r²SCAN gives the yttrium nickel gallium germanide Y3NiGa3Ge2 (P-62m, no. 189) a heat of formation of -0.8 eV/atom.